HSE06 with spin–orbit coupling gives an Al0.25Ga0.75N/In0.1875Ga0.8125N heterostructure, coherently strained to (10−10)-oriented ZnO an electron barrier from the first layer into the second of -0.678 eV, a computed first layer's gap of 3.43 eV and a computed second layer's gap of 2.44 eV.

r2SCAN+rVV10 gives the LiF(100)/cubic GaN(100) interface a work of separation of 1.07 J/m², a shortest distance across of 1.94 Å and an interface dipole of -1.46 eV.

r2SCAN+rVV10 gives the K2S(111)/BeSe(110) interface a work of separation of 0.157 J/m², a shortest distance across of 3.27 Å and an interface dipole of -0.518 eV.

r2SCAN meta-GGA gives Zn4SiP4 (space group #115) a formation energy of -0.28 eV per atom.

r2SCAN+rVV10 predicts that P42/mnm TiO2(100) on Pa-3 MgSe2(100) has a work of separation of 0.834 J/m², a shortest distance across of 2.04 Å and an interface dipole of -0.00339 eV.

r2SCAN+rVV10 predicts that the CoSi2(110)/Ta(110) interface, coincidence cell 2 has a work of separation of 4.69 J/m², a shortest distance across of 2.39 Å and a contact potential of 0.0297 eV.

r2SCAN+rVV10 predicts that R-3m LaCuO2(01-12) on Pnma CaSnO3(010) has a work of separation of 1.71 J/m², a shortest distance across of 2.06 Å and an interface dipole of -0.911 eV.

r2SCAN+rVV10 gives the Ta2O5(100)/InGaO3(0001) interface a work of separation of 1.41 J/m², a shortest distance across of 1.81 Å and an interface dipole of 1.12 eV.

r2SCAN+rVV10 with HSE06 band edges gives AgTcO4(001)/Si(100) a valence offset (film less substrate) of -2.01 eV and a conduction offset (film less substrate) of -0.613 eV.

r2SCAN+rVV10 with HSE06 band edges gives PbClF(001)/orthorhombic BaTiO3(010), coincidence cell 3 a valence offset (film less substrate) of -0.349 eV and a conduction offset (film less substrate) of 0.423 eV.

r2SCAN+rVV10 with HSE06 band edges gives YPtSb(110)/Pb2ZrTiO6(100) [perovskite (110)] a valence offset (film less substrate) of 2.90 eV.

r2SCAN+rVV10 predicts that Fd-3m TiW(111) [bcc (111)] on Fm-3m Li3Sb(111) has a shortest distance across of 2.58 Å and an interface dipole of 1.34 eV.